DFT results

When the gas-phase silylation reaction MoO2Br2 + SiHCl3 → MoO2(SiCl3)Br + HBr is calculated with ωB97M-V//ωB97X-D3(BJ) (remark: not checked against measurements; a species has a lower, rearranged form), the ΔHr(T = 298 K) is 116.3 kJ mol⁻¹, the ΔG of reaction at 100 °C and 1 bar is 120.5 kJ mol⁻¹, the ΔG of reaction at 200 °C and 1 bar is 122.7 kJ mol⁻¹, the ΔG of reaction at 300 °C and 1 bar is 124.9 kJ mol⁻¹ and the ΔG of reaction at 400 °C and 1 bar is 127.3 kJ mol⁻¹.